When monoclinic Zn₂Si₂As₃P (space group C2) is calculated with r2SCAN shifted to the HSE06 gap, the static refractive index n(0) is 3.17, the clamped-ion dielectric permittivity ε(∞) is 10.0, the n(589 nm) is 3.60, the Δn (long-wavelength limit) is 0.020, the optical birefringence at 589 nm is 0.062 and the direct-transition absorption onset at α = 1 × 10⁴ cm⁻¹ is 2.53 eV.

When tetragonal cesium platinum bromide (Cs₂PtBr₄) (space group P4/mmm) is calculated with r2SCAN+rVV10 shifted to the HSE06 gap, the direct-transition absorption onset at α = 1 × 10⁴ cm⁻¹ is 4.33 eV, the calculated absorption onset energy minus bandgap is 1.27 eV, the direct-transition absorption onset at α = 10 × 10⁴ cm⁻¹ is 4.73 eV, the α at 589 nm (direct transitions only) is 0.00 per μm and the limiting efficiency of a 0.5-micrometre-thick solar cell based on the direct absorption spectrum is 0.2 %.

We ran r²SCAN on orthorhombic SrCd₂ intermetallic (space group Imma) and found that its ρ × λ (worst axis) is 22.1 ×10⁻¹⁶ Ω m².

When triclinic C₁₄H₄S₁₂ (space group P1̄) is calculated with r2SCAN+rVV10, the shear modulus of elasticity is 8.6 GPa, the elastic modulus is 21.6 GPa, the Poisson's coefficient ν is 0.26, the mass per unit volume is 2.05 g/cm³, the B is 13.8 GPa and the universal elastic anisotropy (A_U) is 2.3.

We ran r²SCAN on orthorhombic Sr₄PtAu₃ intermetallic (space group Pmm2) and found that its volume-normalised absorption cross-section of a small spherical particle in water over 400–700 nm is 24 μm²/μm³ and its volume-normalised absorption cross-section of a small spherical particle in water over 700–1350 nm is 12 μm²/μm³.

When orthorhombic potassium copper aluminum fluoride (KCuAlF₆) (space group Pnma) is calculated with HSE06, the largest magnitude of the magnetisation integrated over one Cu-centred atomic sphere is 0.83 μB.

When half-Heusler NiZrGe is calculated with HSE06, the calculated energy band gap is 0.82 eV.

We ran r2SCAN+U+rVV10 on trigonal rubidium lead manganese bromide (Rb₃PbMn₂Br₉) (space group P3̄m1) and found that its in-plane (ab) electron effective mass is 0.35 m_e and its effective electron mass in the c direction is 0.50 m_e.

When Ag12Au3In (space group P4/mmm) is calculated with r²SCAN, the DOS at E_F with SOC is 0.26 per eV per atom.

We ran r²SCAN on Zr4ZnO2 (space group Cmcm) and found that its Zr 4d PDOS per atom integrated over occupied states is 3.0, its E_F-referenced center of mass of the occupied Zr 4d partial DOS is -2.47 eV, its Zn 3d PDOS per atom integrated over occupied states is 9.9, its E_F-referenced center of mass of the occupied Zn 3d partial DOS is -7.59 eV, its O 2p PDOS per atom integrated over occupied states is 4.8 and its E_F-referenced center of mass of the occupied O 2p partial DOS is -7.25 eV.

We ran r²SCAN on hexagonal YCo₃Zn₂ intermetallic (space group P6/mmm) and found that its shear modulus of elasticity is 57.7 GPa, its elastic modulus is 150 GPa, its Poisson's coefficient ν is 0.30, its mass per unit volume is 7.46 g/cm³, its B is 127 GPa and its universal elastic anisotropy (A_U) is 0.24.

We ran r2SCAN+rVV10 on rhombohedral bismuth magnesium sulfide (Bi₂MgS₄) (space group R3̄m) and found that its calculated SOC-corrected minimum direct gap is 0.83 eV.